First-principles data

Mg3PtPd2Zn3 [P-62m], neutral Zn-on-Pd antisite, 27-atom cell / vdW-DF-cx / density of states within about 0.4 eV of the Fermi energy: 0.346 states/eV per atom
V2TaNbO8 [Immm] / PBEsol / density of states within about 0.4 eV of the Fermi energy: 0.524 states/eV per atom / spin polarization ratio near the Fermi energy: 81.42 % / polycrystalline shear modulus in the Voigt-Reuss-Hill approximation: 97.61 GPa / Hill-averaged Young's modulus: 256.1 GPa / largest atomic spin magnetic moment: 1.368 μB / isotropic Poisson ratio (VRH): 0.312
orthorhombic Al2PtRh [Cmmm] / MS-PBEl / density of states within about 0.4 eV of the Fermi energy: 0.302 states/eV per atom
tetragonal RbO8 [P4/mmm], v(O)[0] defect, 36-atom host supercell / rVV10 / density of states within about 0.4 eV of the Fermi energy: 0.431 states/eV per atom
tetragonal AlPt2TiSr [I-4m2] / N12-SX / density of states within about 0.4 eV of the Fermi energy: 0.644 states/eV per atom
cubic Ag3Te [Pm-3m] / PBEsol (remark: doubtful) / density of states within about 0.4 eV of the Fermi energy: 0.216 states/eV per atom
YPt2Ni3 [P6/mmm] / r²SCAN / density of states within about 0.4 eV of the Fermi energy: 0.778 states/eV per atom / spin polarization ratio near the Fermi energy: -43.82 % / polycrystalline shear modulus in the Voigt-Reuss-Hill approximation: 76.92 GPa / Hill-averaged Young's modulus: 201.3 GPa / elastic constant C11: 273.4 GPa / elastic constant C12: 134.1 GPa
tetragonal Mn5CuS8 [I-4m2] / optB88-vdW / density of states within about 0.4 eV of the Fermi energy: 0.686 states/eV per atom / spin polarization ratio near the Fermi energy: -41.60 % / largest atomic spin magnetic moment: 3.391 μB
Ga2Al3N3P2 [R3m] / r2SCAN+SOC / density of states within about 0.4 eV of the Fermi energy: 0.058 states/eV per atom
rhombohedral Au3Mg4As [R-3m], Zn(Au) defect (14-fold site), 1 out of 12 / HSE06 / density of states within about 0.4 eV of the Fermi energy: 0.242 states/eV per atom
Cu3AsSe4 [I-42m], Cd substituting for Cu (site 1 of 2), 16.7% Cd / LDA (remark: doubtful: the average over energy may be far from the value at the Fermi level itself, and can even change the other way) / density of states within about 0.4 eV of the Fermi energy: 0.370 states/eV per atom
monoclinic PtIr3Ge4 [Pm], Cu(Ir) defect (site 1 of 3), 1 out of 12 / PBEsol / density of states within about 0.4 eV of the Fermi energy: 0.278 states/eV per atom